Simulation summary

[r2SCAN] Ti3MoSi3Ge (Pm): lattice constant a = 4.461 Å, lattice constant b = 3.536 Å, lattice constant c = 7.498 Å, density = 5.566 g/cm³, mean distance to the nearest neighbour = 2.562 Å, β of the conventional cell = 90.05 °
[HSE06@PBE] β-trisilicon tetranitride, (0001) in-plane biaxial strain of +2.4%: calculated smallest direct gap = 5.937 eV [lab value: unstrained Si3N4 (c (cubic), Fd-3m): band gap = 4.8 eV]